Simulation summary

We ran RPBE on r2SCAN geometries on P_i in amorphous Cu50Zr50 (atom relaxed after insertion at the largest voids, unweighted mean over sites) (remark: not checked against measurements; a learned potential made the glass) and found that its solution energy with bulk phosphorus as the reference state is -2.22 eV.
When a substitutional Y impurity at the Si site in TiSi2 (#70) (Δμi ≤ 0 and vacancy E_f ≥ 0 as the only bounds on the rich limits, no limits from other compounds) is calculated with r²SCAN (remark: not checked against measurements), the defect formation energy of dissolved Y, Ti-rich chemical potentials, bulk Y reference is 1.51 eV and the defect formation energy of dissolved Y, Si-rich chemical potentials, bulk Y reference is 2.30 eV.